Simulation summary

## orthorhombic LiCuZrSeS2 [#63]
HSE06 hybrid DFT results
calculated electronic band gap: 0.92 eV

## monoclinic KAcSiS4 [#11]
r2SCAN+rVV10 shifted to the HSE06 gap results
static index of refraction (electronic only): 2.12
high-frequency dielectric constant ε∞: 4.52
index of refraction at 589 nm: 2.19
optical birefringence (λ → ∞): 0.058
Δn at 589 nm: 0.068
Vd: 23

## tetragonal NbZnGa2 [#119]
r2SCAN meta-GGA results
4d-projected electron count per Nb site in the occupied bands: 4.7
Nb 4d-band center vs. EF (occupied states): -2.01 eV
3d-projected electron count per Zn site in the occupied bands: 9.9
Zn 3d-band center vs. EF (occupied states): -7.22 eV
4s-projected electron count per Ga site in the occupied bands: 1.1
Ga 4s-band center vs. EF (occupied states): -6.35 eV

## monoclinic Ca8Mn3N8 [#12]
r2SCAN meta-GGA results
calculated electronic band gap: 0.00 eV

## SrCu3Ag2 [P6/mmm]
r2SCAN meta-GGA results
absorption cross section per unit volume of a small sphere in water from 400 to 700 nm: 32 μm²/μm³
absorption cross section per unit volume of a small sphere in water from 700 to 1350 nm: 3.3 μm²/μm³

## Ta3Cu3N [Fd-3m]
r2SCAN meta-GGA results
volume per atom: 13.2 Å3/atom

## rhombohedral Cu2Cr3SbS8 [#166]
r2SCAN meta-GGA results
Cu 3d partial density of states at the Fermi level per eV per Cu atom: 0.054
Cr 3d partial density of states at the Fermi level per eV per Cr atom: 0.006
Sb 5s partial density of states at the Fermi level per eV per Sb atom: 0.004
Sb 5p partial density of states at the Fermi level per eV per Sb atom: 0.001
S 3p partial density of states at the Fermi level per eV per S atom: 0.027

## tetragonal SrHF (strontium hydride fluoride) [#129]
r2SCAN meta-GGA results
calculated electronic band gap: 3.27 eV